PBE0-D3(BJ)/SMD//B3LYP-D4 predicts that the aqueous cleavage of the Si-O bond of SiF3-OTi(OH)3 (a cluster model of a silicate of Ti) by HF (3 further explicit waters, etchant at 1 mol/L, associative path) (remark: this method missed its lab check; the change with temperature is unreliable; the metal has fewer neighbors than in many solids, so may react far more easily than its film; the metal may hold too few waters; forms with a further bridge, which can be much lower, were left out) has a decadic logarithm of the Eyring–Polanyi rate per bond in s⁻¹ at 80 °C with etchant at 1 mol dm⁻³ of 5.3.
DFT (PBEsol) predicts that the band of the O-C stretch of CH bonded to two C and O (mixed with the Si-O stretch of OH bonded to Si; the lower in wavenumber of 2 such; one mode per cell) at the reacting site after the step O-SiMe3* + [AlMe2(OiPr)]2 → O-Al2Me3(OiPr)2* + SiMe4 (earlier: SiMe3(NMe2) binds at O-H and loses NMe2 as HNMe2) on hydroxylated α-cristobalite SiO2(101) (single silanols, 4.9 OH/nm²) (cell covering 1.6 square nanometres) (remark: not checked against measurements; the product may have lower forms; rough, from few k-points) has a per-cell infrared absorption intensity summed over x and y in the surface plane of 380 km/mol.
DFT (PBEsol) predicts that a lone aluminum adatom at a B step on Al(111) whose edge has cobalt in every second site (remark: the adatom is metastable, as it's lower once it enters or rearranges the surface; the adatom is partly embedded, or the surface buckles under it; the clean slab's structure differs between functionals; the added element's arrangement is assumed) has a first-neighbor distance to Co at the foot of the step of 2.30 angstrom, a qB at the foot of the step of 0.56 e and a magnitude of the Hirshfeld-partitioned spin moment at the step foot of 0.00 Bohr magnetons.
r²SCAN+rVV10 predicts that a surface Si atom (bonded to 3 C, and to O of the adsorbate; level with the adsorbate-free surface's top heavy atom) beside reacted EtOH (split into C2H5O (on Si) and H (on C)) on bare (11-20) face of 4H-SiC (surface coverage 0.93 nm⁻²) (remark: other products may be lower) has a length of the shortest silicon–carbon bond of 1.82 angstrom, a max. Si-C bond distance of 1.95 angstrom and a Si(surface)-O(adsorbate) bond distance of 1.65 angstrom.
DD-RSH-CAM gives a Li dopant on a Zn site in O4SnZn2 (No. 91) (site 4a, first coordination shell 6 × O, average site–O distance 2.12 Å) (remark: this method missed its lab check) a q_min (lowest stable charge state) of -1 e.
B3LYP-D4/C-PCM gives the second intermediate in the aqueous cleavage of the Si-Si bond of Si(OH)3-SiH2F (a cluster model of silicon) by water (3 further explicit waters, in pure water, associative path; at this point: with the bond broken and a new group on the center) a Si(central)–Si(leaving) bond length of 4.238 angstrom.
HSE06 (relaxed in HSE06) predicts that interstitial O in amorphous In-Zn oxide (In:Zn = 5:1) (at a site where it rests at charge 0 as a peroxide ion, with O bonded to In at 2.26 Å, In at 2.33 Å, and O bonded to Zn at 2.06 Å, In at 2.29 Å, In at 2.36 Å) (remark: a learned potential made the glass; not checked against measurements, and a related check on crystals missed; the RPA puts such levels lower in energy; one site in one model; includes a lasting rearrangement of the glass) has a (0/2−) charge transition level below the CBM of 0.55 eV.
PBEsol on r²SCAN geometries gives an additional germanium atom in the amorphous Ta75Si25 matrix (atom relaxed after insertion at the largest voids, unweighted mean over sites) (remark: not checked against measurements; a learned potential made the glass) an E_sol vs. bulk Ge of 0.58 eV.
r²SCAN+rVV10//rev-vdW-DF2 gives CH3C(CH)CH adsorbed on Al/Cu-terminated θ-CuAl2(101) (remark: the same calculation in rev-vdW-DF2 missed its lab check; the surface itself rearranges) a formation energy referenced to gas-phase CH4 and H2 of 4.51 eV.
HSE06 hybrid DFT predicts that a C dopant on a N site paired with a Ca dopant on an Al site in w-AlN (charge +1, spin 1/2, about Cs symmetry, nucleus: C with 3 Al at 1.97 to 1.98 Å and 1 Ca at 2.31 Å, part of the defect, 3.75 Å from the atom with the most spin) (remark: this charge is never the stable one) has a principal ¹³C hyperfine coupling constant of smallest magnitude of -0.53 MHz, an intermediate-magnitude principal value of the ¹³C hyperfine tensor of 60.9 MHz, an A(¹³C) principal value (largest in magnitude) of -64.6 MHz and a core spin-polarisation contribution to the ¹³C Fermi contact term of 0.37 MHz.
r2SCAN meta-GGA predicts that a Ga atom (bonded to 4 O; 3.51 Å from the defect) at an O vacancy (charge 0; the missing O was bonded to 1 In and 2 Ga; nearest metals Ga at 1.4 Å, In at 1.7 Å, Ga at 2.6 Å, Ga at 3.5 Å and Ga at 3.5 Å) in amorphous In-Ga-O with In:Ga = 1:5 (remark: such values missed their lab check; a learned potential made the glass; includes a lasting rearrangement of the glass) has a nuclear quadrupole coupling constant C_Q of ⁷¹Ga of 16.5 MHz and a quadrupole asymmetry parameter η of 0.87.
r²SCAN with a full core hole gives an O atom (neighbours Ga at 1.85 Å (which has 4 O), Ga at 1.93 Å (5 O), Ga at 1.98 Å (5 O)) in amorphous Ga-Zn-O with Ga:Zn = 5:1 (sample 1, generated by quenching, no defect introduced, smeared by 1 eV, energy axis anchored to the peak position measured for ZnO) (remark: not checked against measurements; a learned potential made the glass) an O K-edge absorption cross section at the 1st of 4 peaks of 1.10 Mb, an O K-edge absorption cross section at the 2nd of 4 peaks of 0.98 Mb, an O K-edge XANES intensity at the top of peak 3 of 4 (as a cross section) of 0.54 Mb and a σ_peak (O K-edge, peak 4 of 4) of 0.49 Mb.